DFT results

Compound & Space group & Method & Result \\
\hline
Ba$_2$FeO$_4$ & No. 62 & r2SCAN+U & energy above the convex hull 39 meV atom⁻¹; mass density 5.57 g cm⁻³ \\
La3NiGa8Al2 & Pmmm & r2SCAN meta-GGA & number of electrons in occupied 5d states per La atom 2.1; La 5d-band center vs. E$_F$ (occupied states) -2.19 eV; number of electrons in occupied 4f states per La atom 0.1; La 4f-band center vs. E$_F$ (occupied states) -1.62 eV; number of electrons in occupied 3d states per Ni atom 8.9; Ni 3d-band center vs. E$_F$ (occupied states) -2.32 eV \\
CsPrSiTe$_4$ & No. 11 & r2SCAN+rVV10 & average QTAIM atomic volume of Cs 40.1 Å³; average QTAIM atomic volume of Pr 22.8 Å³; average QTAIM atomic volume of Si 14.8 Å³; average QTAIM atomic volume of Te 46.3 Å³ \\
Ag$_2$GaZn$_8$ & No. 12 & r2SCAN meta-GGA & reflectance at 450 nm 80 %; reflectance at 550 nm 83 %; reflectance at 633 nm 85 %; reflectance at 650 nm 85 % \\